crystal & symmetry & theory & result \\
\hline
SrCa2SnN & P4/mmm & r²SCAN+rVV10 & volume 24.9 Å³/atom \\
Ti2NbS6 & C2/m & r²SCAN+rVV10 & interband ε2 (3 eV) 3.0; interband ε2 (5 eV) 10 \\